{"formula": "amorphous As2Se3", "case": "reaction As-Se + HCl → As-Cl + H-Se of one molecule with one As-Se bond, at one 2.43 Å bond picked for a low transition state and for a low product, with the attacked As bonded to 3 Se, and the leaving Se to 2 As at an angle of 88° to the bond, in the product", "xc": "r²SCAN+rVV10", "remark": "a learned potential made the glass", "net atomic charge on the attacked As (Bader) [e]": 0.77, "AIM charge on the departing selenium atom [e]": -0.13, "AIM charge on the chlorine atom from the reactant molecule [e]": -0.52, "Bader effective charge of the H atom that undergoes transfer [e]": 0.00}